First-principles data

wurtzite AlN (P63mc), Y on Al's site next to Zn on Al's site, charge +1, spin 1, about C1 symmetry, nucleus: Al with 4 N at 1.87 to 1.91 Å, 4.34 Å from the atom with the most spin | HSE06 (remark: the isotropic part lacks core polarization) | isotropic ²⁷Al hyperfine coupling a: -12.3 MHz | axial ²⁷Al hyperfine coupling b (A∥ = a + 2b): 0.58 MHz
alpha-Al2O3, Mn_Al, charge +1, spin 3/2, about C3 symmetry, nucleus: Al with 6 O at 1.85 to 1.96 Å, 3.28 Å from the atom with the most spin, mean of 3 alike | HSE06 (remark: the isotropic part lacks core polarization) | isotropic ²⁷Al hyperfine coupling a: 2.11 MHz | axial ²⁷Al hyperfine coupling b (A∥ = a + 2b): 0.71 MHz